Relaxed structures from a DFT study of C on Si's site near the interface of SiO2 on the polar faces of 4H-SiC

They can include metastable forms and reference structures, such as a clean host or a free molecule. Learned potentials proposed many of the starting structures, and made any amorphous part.

A periodic cell (C92H8O63Si119, charge +2), relaxed in r2SCAN:
282
Lattice="11.0972 0 0 -0.4268 11.089 0 -0.8096 0.6209 25.9901" pbc="T T T"
C 4.049 4.644 0.497
C 4.923 1.645 0.635
C 3.155 7.633 0.599
C 10.845 0.119 0.746
C 7.956 1.05 0.716
C 1.878 2.392 0.748
C 0.955 5.303 0.701
C 6.15 6.872 0.684
C 8.271 9.036 0.688
C 2.31 10.572 0.743
C 10.005 3.054 0.768
C 7.021 3.896 0.764
C 9.181 6.068 0.783
C 0.177 8.298 0.789
C 5.295 9.825 0.766
Si 3.616 2.911 1.223
Si 2.745 5.87 1.158
Si 6.579 2.184 1.335
Si 5.724 5.142 1.281
Si 7.839 7.341 1.339
Si 4.862 8.096 1.311
Si 1.89 8.833 1.326
Si 7.021 10.332 1.254
Si 4.023 11.055 1.346
Si 1.45 0.67 1.365
Si 0.59 3.583 1.373
Si 8.726 4.32 1.374
Si -0.234 6.608 1.429
Si 9.972 9.513 1.364
Si 9.626 1.371 1.483
C 2.742 5.85 3.116
C 6.591 2.155 3.224
C 3.614 2.905 3.156
C 8.731 4.362 3.25
C 5.723 5.117 3.185
C 7.873 7.323 3.222
C 4.871 8.078 3.202
C 1.9 8.813 3.22
C 9.997 9.528 3.249
C 7.03 10.318 3.179
C 4.03 11.042 3.23
C 1.463 0.676 3.251
C 9.598 1.394 3.321
C 0.613 3.616 3.253
C -0.227 6.577 3.277
Si 3.178 1.187 3.85
Si 5.302 3.395 3.835
Si 2.334 4.134 3.816
Si 7.43 5.601 3.848
Si 4.441 6.35 3.816
Si 1.493 7.084 3.846
Si 6.582 8.58 3.827
Si 6.163 0.436 3.854
Si 0.204 1.903 3.915
Si 8.292 2.639 3.883
Si 10.437 4.851 3.885
Si 9.574 7.816 3.884
Si 3.6 9.316 3.857
Si 0.614 10.036 3.874
Si 8.719 10.759 3.892
C 6.169 0.421 5.749
C 5.311 3.384 5.738
C 2.34 4.131 5.732
C 7.441 5.6 5.742
C 4.451 6.347 5.723
C 1.491 7.079 5.743
C 6.588 8.569 5.729
C 3.183 1.177 5.755
C 0.199 1.903 5.792
C 8.295 2.636 5.766
C 10.441 4.855 5.766
C 9.584 7.812 5.766
C 3.606 9.308 5.754
C 0.621 10.035 5.771
C 8.723 10.759 5.775
Si 1.482 0.672 6.405
Si 9.579 1.4 6.389
Si 6.586 2.14 6.379
Si 3.612 2.895 6.387
Si 0.638 3.633 6.386
Si 8.728 4.364 6.375
Si 5.729 5.113 6.36
Si 2.761 5.847 6.385
Si -0.216 6.582 6.374
Si 7.865 7.33 6.364
Si 4.884 8.07 6.37
Si 1.908 8.802 6.391
Si 10.013 9.536 6.401
Si 7.016 10.281 6.396
Si 4.037 11.029 6.39
C 5.726 5.118 8.245
C 7.863 7.337 8.241
C 1.479 0.677 8.295
C 9.577 1.397 8.264
C 6.582 2.131 8.263
C 3.613 2.892 8.287
C 0.643 3.636 8.269
C 8.732 4.362 8.255
C 2.758 5.849 8.285
C -0.212 6.588 8.252
C 4.887 8.07 8.266
C 1.909 8.802 8.284
C 10.013 9.541 8.286
C 7.015 10.285 8.288
C 4.036 11.026 8.288
Si 6.994 3.861 8.847
Si 9.167 6.118 8.84
Si 7.878 0.92 8.929
Si 4.885 1.655 8.948
Si 1.913 2.405 8.937
Si 10.041 3.108 8.871
Si 4.036 4.613 8.928
Si 1.055 5.353 8.93
Si 6.166 6.835 8.897
Si 3.195 7.571 8.931
Si 0.203 8.303 8.914
Si 8.301 9.049 8.913
Si 5.312 9.786 8.931
Si 2.335 10.527 8.925
Si -0.66 11.271 8.921
C 10.054 3.09 10.739
C 6.986 3.854 10.697
C 9.166 6.123 10.689
C 7.881 0.925 10.839
C 1.909 2.418 10.839
C 4.039 4.618 10.832
C 1.051 5.352 10.844
C 6.168 6.836 10.792
C 3.201 7.575 10.839
C 0.198 8.298 10.803
C 8.3 9.049 10.805
C 5.314 9.788 10.833
C 2.329 10.53 10.81
C -0.666 11.28 10.812
C 4.882 1.657 10.873
Si 8.726 4.364 11.127
Si 1.473 0.685 11.431
Si 5.769 5.103 11.409
Si -0.263 6.574 11.438
Si 7.88 7.307 11.406
Si 1.898 8.808 11.443
Si 10.017 9.549 11.416
Si 9.583 1.42 11.498
Si 6.606 2.172 11.471
Si 3.602 2.912 11.519
Si 0.604 3.63 11.491
Si 2.765 5.855 11.485
Si 4.911 8.071 11.497
Si 7.022 10.284 11.462
Si 4.023 11.005 11.494
C 8.756 4.323 12.85
C 1.484 0.683 13.28
C 5.825 5.082 13.282
C 7.908 7.265 13.29
C 1.888 8.8 13.311
C 10.034 9.556 13.275
C 7.029 10.276 13.343
C 6.626 2.178 13.394
C 0.571 3.628 13.435
C 2.791 5.866 13.386
C -0.291 6.547 13.353
C 4.946 8.062 13.447
C 4.028 10.981 13.404
C 9.586 1.426 13.499
C 3.591 2.928 13.469
Si 7.64 5.439 13.827
Si 8.355 2.875 13.927
Si 10.196 4.797 13.896
Si 1.426 7.085 13.939
Si 9.575 7.843 13.884
Si 0.629 10.055 13.917
Si 6.173 0.431 13.983
Si 3.176 1.155 13.974
Si 0.234 1.876 14.037
Si 5.353 3.417 13.984
Si 4.565 6.306 13.959
Si 6.706 8.536 14.014
Si 8.73 10.723 13.985
Si 2.253 4.202 14.079
Si 3.565 9.223 14.064
C 8.709 4.417 15.176
H 1.266 7.167 15.385
O 9.414 8.052 15.512
O 6.048 0.442 15.587
O 2.99 1.038 15.598
O 5.522 3.629 15.606
O 4.815 6.167 15.578
O 7.152 8.581 15.638
O 0.691 10.235 15.554
O 8.716 10.295 15.592
O 0.463 1.678 15.685
O 2.004 4.483 15.688
O 3.321 8.943 15.667
C 8.489 8.972 16.029
Si 1.571 0.564 16.247
H 8.679 4.463 16.26
Si 5.203 4.912 16.55
Si 6.249 0.777 17.147
Si 2.415 5.13 17.135
O 2.447 6.746 17.111
Si 3.066 8.251 17.138
H 10.494 1.794 17.205
O 7.515 1.777 17.251
O 3.899 4.569 17.432
O 8.656 8.979 17.361
O 4.945 1.545 17.742
O 6.307 5.279 17.655
O 1.731 0.466 17.836
O 4.525 8.205 17.803
O 6.058 10.439 17.868
O 10.048 1.524 18.018
O 2.057 9.114 18.059
Si 8.625 2.176 18.363
O 8.754 3.801 18.431
O 1.527 4.562 18.358
O 9.009 6.502 18.525
Si 5.611 9.073 18.613
Si 8.416 8.011 18.659
O 6.821 8.045 18.892
Si 1.538 10.369 18.946
Si 4.632 2.248 19.175
O 3.067 2.617 19.337
Si 5.952 5.075 19.269
Si 8.777 5.124 19.374
O 5.551 3.524 19.469
Si 1.932 3.698 19.688
H 4.909 5.978 19.744
O 0.13 10.157 19.675
O 8.11 1.526 19.755
O 9.1 8.716 19.928
O 4.97 9.528 20.016
O 7.331 5.296 20.086
O 2.61 10.661 20.138
O 0.589 2.97 20.226
O 5.071 1.152 20.271
O 9.892 4.897 20.519
Si 10.06 9.75 20.7
Si 4.152 10.756 20.654
O 2.453 4.678 20.903
Si 8.648 1.217 21.243
Si -0.496 3.627 21.248
O 9.193 11.005 21.248
O 9.52 2.52 21.689
O 1.049 6.739 21.733
O -0.364 9.005 21.979
O 7.36 0.991 22.224
Si 1.637 5.287 22.168
O 4.552 10.681 22.225
O 0.383 4.269 22.48
Si 0.15 7.673 22.698
Si 5.636 11.555 23.061
O 9.946 6.8 23.174
O 2.495 5.557 23.526
O 5.218 1.587 23.839
O 1.09 7.999 23.996
O 8.815 4.472 24.097
O 4.082 3.72 24.21
O 3.915 8.181 24.25
O 9.753 2.034 24.299
O 5.073 5.996 24.308
O 6.67 8.256 24.273
O 2.41 10.144 24.332
O 8.715 10.367 24.325
O 6.169 10.682 24.309
O -0.002 11.237 24.318
O 2.603 1.609 24.362
Si 9.579 5.887 24.436
Si 3.66 5.197 24.588
Si 4.061 2.223 24.73
Si 2.416 8.578 24.721
Si 5.306 7.524 24.795
Si 7.312 9.682 24.815
Si 1.497 11.335 24.882
Si 9.63 11.627 24.86
Si 8.791 3.125 25.024
O 7.436 2.145 25.322
O -0.108 5.71 25.279
O 8.554 6.781 25.348
H 0.988 3.026 25.642
H 6.242 4.503 25.659
H -0.651 8.868 25.683
H 4.455 10.459 25.663

A periodic cell (C92H8O63Si119, charge +3, net moment 1 μB), relaxed in r2SCAN:
282
Lattice="11.0972 0 0 -0.4268 11.089 0 -0.8096 0.6209 25.9901" pbc="T T T"
C 4.044 4.643 0.498
C 4.92 1.644 0.635
C 3.154 7.632 0.596
C 10.845 0.116 0.743
C 7.955 1.047 0.713
C 1.876 2.39 0.747
C 0.948 5.294 0.693
C 6.153 6.868 0.683
C 8.274 9.033 0.689
C 2.309 10.57 0.742
C 10.002 3.047 0.764
C 7.017 3.891 0.762
C 9.185 6.056 0.773
C 0.18 8.296 0.788
C 5.294 9.823 0.765
Si 3.614 2.91 1.226
Si 2.746 5.875 1.163
Si 6.575 2.18 1.337
Si 5.722 5.14 1.284
Si 7.836 7.346 1.345
Si 4.862 8.096 1.313
Si 1.892 8.835 1.329
Si 7.018 10.33 1.256
Si 4.021 11.054 1.348
Si 1.448 0.668 1.367
Si 0.584 3.575 1.376
Si 8.723 4.31 1.376
Si -0.233 6.617 1.438
Si 9.972 9.514 1.368
Si 9.624 1.366 1.484
C 2.739 5.848 3.116
C 6.59 2.151 3.225
C 3.613 2.902 3.157
C 8.729 4.359 3.249
C 5.721 5.114 3.186
C 7.874 7.319 3.222
C 4.87 8.074 3.202
C 1.9 8.81 3.221
C 7.03 10.314 3.18
C 4.03 11.039 3.231
C 1.462 0.673 3.251
C 9.597 1.39 3.321
C 0.611 3.613 3.253
C -0.228 6.574 3.278
C 9.997 9.525 3.25
Si 5.3 3.391 3.837
Si 2.333 4.131 3.817
Si 4.441 6.347 3.818
Si 6.58 8.578 3.83
Si 6.162 0.432 3.857
Si 3.177 1.183 3.852
Si 0.203 1.899 3.917
Si 8.291 2.635 3.885
Si 10.435 4.847 3.887
Si 7.429 5.596 3.85
Si 1.494 7.084 3.85
Si 9.573 7.816 3.889
Si 3.599 9.314 3.86
Si 0.614 10.034 3.877
Si 8.718 10.757 3.895
C 5.311 3.381 5.739
C 2.339 4.127 5.731
C 7.44 5.596 5.743
C 4.45 6.344 5.723
C 1.489 7.076 5.745
C 6.588 8.565 5.73
C 6.168 0.416 5.751
C 3.181 1.173 5.756
C 0.199 1.899 5.793
C 8.296 2.633 5.767
C 10.44 4.852 5.767
C 9.582 7.809 5.77
C 3.605 9.304 5.756
C 0.62 10.031 5.773
C 8.722 10.756 5.777
Si 1.481 0.668 6.408
Si 9.58 1.396 6.391
Si 6.586 2.136 6.38
Si 3.611 2.891 6.387
Si 0.638 3.629 6.385
Si 8.728 4.36 6.377
Si 5.729 5.109 6.362
Si 2.761 5.843 6.384
Si -0.217 6.578 6.378
Si 7.864 7.326 6.367
Si 4.883 8.065 6.373
Si 1.907 8.798 6.394
Si 10.012 9.533 6.404
Si 7.016 10.277 6.398
Si 4.036 11.025 6.392
C 5.727 5.115 8.246
C 7.863 7.334 8.245
C 1.477 0.672 8.299
C 9.578 1.392 8.267
C 6.582 2.128 8.263
C 3.612 2.888 8.286
C 0.643 3.63 8.268
C 8.732 4.359 8.257
C 2.759 5.846 8.285
C -0.213 6.585 8.257
C 4.887 8.065 8.27
C 1.906 8.798 8.287
C 10.011 9.537 8.291
C 7.015 10.28 8.293
C 4.033 11.022 8.289
Si 6.995 3.857 8.847
Si 9.163 6.114 8.841
Si 7.877 0.918 8.925
Si 4.884 1.652 8.946
Si 1.912 2.4 8.937
Si 10.041 3.104 8.869
Si 4.037 4.607 8.926
Si 1.056 5.347 8.922
Si 6.167 6.832 8.9
Si 3.193 7.567 8.93
Si 0.2 8.303 8.917
Si 8.3 9.045 8.917
Si 5.31 9.784 8.928
Si 2.333 10.523 8.927
Si -0.662 11.264 8.926
C 10.056 3.088 10.736
C 6.988 3.85 10.696
C 9.163 6.119 10.695
C 7.88 0.924 10.839
C 1.909 2.409 10.841
C 4.044 4.611 10.829
C 1.059 5.341 10.838
C 6.172 6.833 10.802
C 3.198 7.571 10.84
C 0.193 8.299 10.813
C 8.299 9.044 10.819
C 5.311 9.786 10.833
C 2.327 10.524 10.814
C -0.669 11.269 10.825
C 4.882 1.652 10.871
Si 8.729 4.354 11.128
Si 1.473 0.677 11.435
Si 5.773 5.095 11.409
Si -0.257 6.565 11.404
Si 7.883 7.301 11.415
Si 1.898 8.804 11.447
Si 10.011 9.541 11.434
Si 7.016 10.284 11.443
Si 9.585 1.421 11.485
Si 6.603 2.17 11.466
Si 3.602 2.906 11.514
Si 0.607 3.62 11.486
Si 2.774 5.845 11.477
Si 4.907 8.066 11.483
Si 4.019 11.003 11.49
C 8.75 4.323 12.851
C 1.48 0.672 13.288
C 5.829 5.08 13.284
C -0.245 6.491 13.313
C 7.914 7.267 13.337
C 1.882 8.794 13.319
C 10.015 9.549 13.332
C 7.017 10.284 13.342
C 6.621 2.178 13.392
C 0.575 3.616 13.432
C 2.807 5.855 13.372
C 4.941 8.063 13.445
C 4.022 10.98 13.404
C 9.583 1.429 13.495
C 3.59 2.922 13.466
Si 7.644 5.42 13.841
Si 8.35 2.872 13.923
Si 10.201 4.772 13.892
Si 1.453 7.062 13.933
Si 9.619 7.793 13.897
Si 6.69 8.547 13.943
Si 0.632 10.047 13.942
Si 8.71 10.748 13.934
Si 6.153 0.446 13.974
Si 3.171 1.153 13.972
Si 0.239 1.871 14.036
Si 5.348 3.415 13.982
Si 4.571 6.297 13.952
Si 2.259 4.195 14.074
Si 3.557 9.226 14.062
C 8.72 4.393 15.179
H 1.322 7.115 15.374
O 9.897 7.567 15.473
O 6.063 0.439 15.585
O 2.994 1.039 15.599
O 5.511 3.627 15.607
O 4.827 6.179 15.574
O 0.678 10.245 15.577
O 8.62 10.381 15.634
O 0.462 1.685 15.687
O 2.017 4.487 15.683
O 7.163 8.636 15.664
O 3.324 8.955 15.668
C 8.136 9.317 16.187
Si 1.574 0.578 16.253
H 8.699 4.437 16.263
Si 5.203 4.917 16.543
Si 6.238 0.799 17.144
Si 2.415 5.138 17.131
O 2.453 6.756 17.12
Si 3.051 8.265 17.137
H 10.498 1.827 17.22
O 7.495 1.804 17.256
O 8.677 8.973 17.288
O 3.902 4.584 17.434
O 6.314 5.293 17.641
O 1.735 0.49 17.844
O 4.926 1.515 17.766
O 4.513 8.242 17.807
O 6.113 10.438 17.825
O 10.02 1.506 17.995
O 2.045 9.13 18.057
Si 8.616 2.188 18.366
O 8.767 3.81 18.433
O 1.524 4.571 18.351
O 9.018 6.522 18.519
Si 5.6 9.107 18.605
Si 8.412 8.006 18.673
O 6.823 8.076 18.833
Si 1.545 10.389 18.948
Si 4.626 2.26 19.187
O 3.065 2.634 19.338
Si 5.952 5.084 19.252
O 5.566 3.529 19.443
Si 8.782 5.134 19.372
Si 1.926 3.714 19.686
H 4.908 5.985 19.73
O 0.14 10.189 19.686
O 8.102 1.529 19.754
O 9.102 8.778 19.878
O 5.006 9.584 20.011
O 7.332 5.324 20.066
O 2.624 10.668 20.135
O 0.579 2.986 20.219
O 5.063 1.187 20.304
O 9.893 4.921 20.52
Si 10.066 9.782 20.703
Si 4.156 10.784 20.67
O 2.449 4.691 20.901
Si 8.64 1.235 21.247
Si -0.499 3.644 21.247
O 9.191 11.025 21.253
O 9.507 2.544 21.681
O 1.046 6.748 21.731
O -0.387 8.999 21.967
O 7.356 1.001 22.229
Si 1.636 5.298 22.168
O 4.555 10.682 22.235
O 0.38 4.281 22.48
Si 0.144 7.678 22.696
Si 5.638 11.561 23.072
O 9.94 6.8 23.17
O 2.49 5.567 23.528
O 5.217 1.589 23.848
O 1.083 8.011 23.992
O 8.814 4.466 24.094
O 4.073 3.72 24.207
O 3.915 8.179 24.249
O 9.748 2.026 24.292
O 5.072 5.993 24.308
O 6.674 8.25 24.275
O 2.414 10.146 24.332
O 8.718 10.358 24.323
O 6.173 10.68 24.312
O -0.002 11.231 24.315
O 2.598 1.61 24.361
Si 9.574 5.881 24.425
Si 3.657 5.198 24.586
Si 4.055 2.225 24.731
Si 2.416 8.579 24.717
Si 5.305 7.522 24.793
Si 7.314 9.678 24.815
Si 1.497 11.334 24.881
Si 9.63 11.62 24.857
Si 8.788 3.116 25.02
O 7.434 2.139 25.321
O -0.117 5.733 25.282
O 8.557 6.776 25.352
H 0.986 3.024 25.641
H 6.238 4.497 25.657
H -0.65 8.865 25.682
H 4.453 10.457 25.662

A periodic cell (C92H8O63Si119, charge +4), relaxed in r2SCAN:
282
Lattice="11.0972 0 0 -0.4268 11.089 0 -0.8096 0.6209 25.9901" pbc="T T T"
C 4.027 4.65 0.507
C 4.906 1.651 0.643
C 3.138 7.641 0.604
C 7.941 1.058 0.718
C 0.923 5.294 0.69
C 6.14 6.876 0.692
C 8.26 9.045 0.698
C 2.293 10.583 0.749
C 10.829 0.126 0.754
C 1.859 2.402 0.757
C 9.982 3.054 0.774
C 6.997 3.899 0.774
C 9.18 6.057 0.767
C 0.165 8.308 0.796
C 5.278 9.833 0.771
Si 3.596 2.921 1.236
Si 2.73 5.89 1.174
Si 5.701 5.152 1.296
Si 4.843 8.109 1.321
Si 1.877 8.851 1.337
Si 6.997 10.344 1.266
Si 1.43 0.68 1.379
Si 6.551 2.192 1.352
Si 0.558 3.58 1.393
Si 8.701 4.317 1.389
Si 7.813 7.368 1.358
Si 9.952 9.53 1.383
Si 4.002 11.067 1.356
Si 9.607 1.377 1.501
Si -0.252 6.64 1.456
C 2.715 5.856 3.127
C 6.573 2.162 3.238
C 3.591 2.913 3.169
C 5.701 5.125 3.197
C 7.858 7.329 3.232
C 4.851 8.085 3.207
C 1.88 8.822 3.228
C 7.015 10.327 3.191
C 4.011 11.05 3.239
C 1.442 0.687 3.263
C 9.578 1.405 3.338
C 0.588 3.624 3.268
C 8.71 4.371 3.263
C -0.249 6.584 3.29
C 9.977 9.539 3.265
Si 5.278 3.402 3.849
Si 2.307 4.139 3.836
Si 4.418 6.359 3.827
Si 6.558 8.594 3.837
Si 6.141 0.444 3.869
Si 3.157 1.195 3.863
Si 0.183 1.911 3.939
Si 8.272 2.647 3.904
Si 10.414 4.856 3.906
Si 7.407 5.607 3.862
Si 1.475 7.098 3.862
Si 9.553 7.832 3.903
Si 3.579 9.327 3.867
Si 0.596 10.048 3.889
Si 8.7 10.775 3.916
C 5.285 3.393 5.749
C 4.421 6.357 5.728
C 6.565 8.583 5.733
C 6.146 0.431 5.76
C 3.159 1.184 5.766
C 0.175 1.914 5.82
C 8.274 2.65 5.791
C 2.303 4.136 5.759
C 10.414 4.864 5.791
C 7.416 5.611 5.757
C 1.466 7.089 5.753
C 9.561 7.825 5.78
C 3.583 9.318 5.758
C 0.6 10.045 5.782
C 8.704 10.783 5.805
Si 1.463 0.679 6.422
Si 9.561 1.425 6.429
Si 6.559 2.148 6.389
Si 3.584 2.901 6.397
Si 0.6 3.637 6.426
Si 8.701 4.377 6.389
Si 5.697 5.125 6.36
Si 2.732 5.856 6.395
Si -0.238 6.594 6.386
Si 7.838 7.346 6.365
Si 4.857 8.08 6.374
Si 1.887 8.812 6.4
Si 9.994 9.551 6.414
Si 6.993 10.295 6.407
Si 4.014 11.036 6.399
C 5.687 5.132 8.242
C 7.834 7.36 8.239
C 1.461 0.68 8.312
C 9.56 1.436 8.339
C 6.557 2.137 8.276
C 3.584 2.896 8.295
C 0.588 3.637 8.345
C 8.688 4.39 8.295
C 2.728 5.854 8.294
C -0.233 6.597 8.266
C 4.862 8.08 8.267
C 1.891 8.808 8.288
C 9.995 9.556 8.296
C 6.995 10.299 8.297
C 4.015 11.029 8.293
Si 6.933 3.875 8.825
Si 9.137 6.162 8.819
Si 7.852 0.927 8.947
Si 4.854 1.656 8.947
Si 9.97 3.16 8.941
Si 3.998 4.618 8.925
Si 1.033 5.362 8.949
Si 6.134 6.852 8.884
Si 3.17 7.576 8.934
Si 0.188 8.319 8.914
Si 8.28 9.071 8.91
Si 5.291 9.795 8.933
Si 2.318 10.527 8.933
Si -0.671 11.277 8.942
Si 1.893 2.401 8.956
C 6.907 3.864 10.685
C 9.137 6.182 10.681
C 4.005 4.609 10.834
C 6.145 6.844 10.783
C 3.189 7.566 10.843
C 0.196 8.29 10.798
C 8.293 9.066 10.806
C 5.307 9.785 10.836
C 2.328 10.514 10.819
C -0.655 11.256 10.828
C 7.879 0.924 10.855
C 4.874 1.644 10.868
C 1.921 2.391 10.855
C 1.037 5.338 10.86
Si 8.539 4.524 11.033
C 10.011 3.114 11.051
Si 1.487 0.656 11.45
Si 5.708 5.123 11.374
Si -0.252 6.577 11.419
Si 7.843 7.35 11.373
Si 1.898 8.794 11.449
Si 10.024 9.523 11.424
Si 9.592 1.319 11.548
Si 6.585 2.145 11.451
Si 3.615 2.891 11.531
Si 0.691 3.608 11.539
Si 2.756 5.85 11.492
Si 4.891 8.074 11.491
Si 7.01 10.277 11.466
Si 4.02 10.99 11.497
C 9.272 3.8 12.426
C 5.825 5.067 13.25
C 1.511 0.644 13.295
C 6.651 2.155 13.35
C -0.288 6.504 13.311
C 7.907 7.254 13.264
C 1.892 8.766 13.318
C 10.049 9.499 13.284
C 7.042 10.251 13.348
C 2.803 5.839 13.398
C 4.944 8.048 13.443
C 4.045 10.958 13.405
C 9.63 1.312 13.539
C 3.64 2.899 13.488
C 0.677 3.572 13.472
Si 8.413 2.737 13.727
Si 10.308 4.72 13.696
Si 7.494 5.565 13.825
Si 1.435 7.049 13.94
Si 9.599 7.793 13.883
Si 0.647 10.015 13.933
Si 6.189 0.402 13.978
Si 3.204 1.12 13.99
Si 5.396 3.38 13.986
Si 4.552 6.308 13.962
Si 6.683 8.535 14.019
Si 8.754 10.642 14.008
Si 0.281 1.818 14.065
Si 2.324 4.163 14.12
Si 3.566 9.203 14.072
C 8.686 4.401 14.718
H 1.232 7.116 15.383
O 9.404 7.958 15.506
O 6.071 0.447 15.575
O 3.016 1 15.61
O 5.622 3.64 15.589
O 4.871 6.144 15.561
O 7.148 8.513 15.626
O 0.702 10.203 15.566
O 8.729 10.212 15.603
O 0.494 1.646 15.708
O 2.052 4.451 15.712
O 3.331 8.915 15.67
H 8.626 4.465 15.81
C 8.496 8.902 16.038
Si 1.598 0.526 16.268
Si 5.246 4.897 16.559
Si 6.286 0.749 17.147
O 2.48 6.72 17.097
O 7.566 1.734 17.229
Si 2.452 5.106 17.159
Si 3.084 8.23 17.152
H -0.525 1.778 17.306
O 3.943 4.542 17.425
O 8.661 8.909 17.356
O 4.988 1.524 17.741
O 6.352 5.273 17.651
O 4.546 8.181 17.803
O 6.089 10.401 17.847
O 1.758 0.44 17.853
O 10.076 1.474 18.075
O 2.07 9.085 18.069
Si 8.652 2.156 18.359
O 8.794 3.784 18.351
O 1.57 4.542 18.381
O 9.044 6.469 18.506
Si 5.636 9.045 18.615
Si 8.432 7.963 18.673
O 6.837 8.007 18.9
Si 1.555 10.34 18.964
Si 4.674 2.225 19.178
O 3.114 2.605 19.346
Si 6.002 5.05 19.272
Si 8.824 5.08 19.337
O 5.6 3.5 19.453
Si 1.973 3.672 19.712
O 0.143 10.137 19.683
O 8.1 1.556 19.76
H 4.96 5.953 19.751
O 9.121 8.68 19.928
O 4.999 9.512 20.015
O 7.39 5.25 20.073
O 2.63 10.633 20.149
O 5.101 1.126 20.274
O 0.641 2.924 20.251
O 9.941 4.84 20.475
Si 10.059 9.737 20.694
Si 4.173 10.732 20.655
O 2.471 4.666 20.927
Si 8.646 1.21 21.238
Si -0.466 3.587 21.243
O 9.17 10.983 21.223
O 9.546 2.49 21.698
O 1.046 6.732 21.738
O -0.371 9.009 21.99
O 7.364 0.991 22.236
Si 1.634 5.279 22.171
O 4.562 10.661 22.23
O 0.381 4.26 22.486
Si 0.147 7.674 22.691
Si 5.634 11.553 23.057
O 9.935 6.799 23.167
O 2.473 5.556 23.545
O 5.204 1.577 23.841
O 1.077 7.997 24.003
O 8.785 4.474 24.106
O 4.091 3.726 24.226
O 9.722 2.033 24.311
O 5.062 6.002 24.322
O 3.907 8.193 24.261
O 6.673 8.249 24.294
O 2.397 10.153 24.342
O 8.711 10.36 24.339
O 6.161 10.686 24.32
O -0.016 11.248 24.325
O 2.587 1.625 24.372
Si 9.555 5.884 24.411
Si 3.649 5.2 24.588
Si 4.053 2.225 24.726
Si 2.402 8.584 24.716
Si 5.294 7.531 24.796
Si 7.302 9.687 24.817
Si 1.484 11.346 24.881
Si 9.616 11.627 24.862
Si 8.764 3.123 25.027
O 7.404 2.15 25.338
O -0.145 5.756 25.298
O 8.554 6.784 25.365
H 0.966 3.037 25.651
H 6.218 4.503 25.668
H -0.669 8.874 25.691
H 4.442 10.468 25.668
